First-principles data

Calculations on Mg2Cd2ZnHgTe6 in C2 with HSE06 (remark: doubtful: it includes the strain energy of another functional's geometry) yield an excess enthalpy over a mechanical mixture of Imm2 MgCdHgTe$_3$ and Imm2 MgCdZnTe$_3$ of -0.611 meV/atom.